First-principles data

Within one-shot HSE06 on r2SCAN+rVV10 orbitals and geometries, a free-standing Hf0.5Zr0.5O2 slab (parent phase: polar orthorhombic Pca21, orientation: (011), cation layers: 8) (alternating hafnium and zirconium planes, polar direction c, 1 by 2 cell of area 75 Å² in which the positive face gains 3 F⁻ and the negative face has 3 O replaced by F) (remark: not checked against measurements; the k-mesh can miss a band edge) is found to have a depth of the bulk conduction band minimum below the vacuum level of the positive polar face of 2.11 eV and an electron affinity χ of the negatively poled surface, referenced to the bulk conduction band minimum of 2.11 eV.